When interfacial Sc at coincident Mo(110)/Ru(0001) (most favourable solute site, one atom per 1.05 nm² of interface, 15:16 surface-cell matching, twisted by 24.7°, Ru lattice strained 3% and 0.9%) is calculated with r²SCAN (remark: an idealized interface, with no sites tried inside the Ru), the nearest Ru neighbor distance of the Sc solute is 2.60 Å, the nearest Mo neighbor distance of the Sc solute is 2.78 Å, the q_Bader of the Sc solute is 1.43 e and the volume of the Voronoi polyhedron around the Sc solute is 16.6 Å3.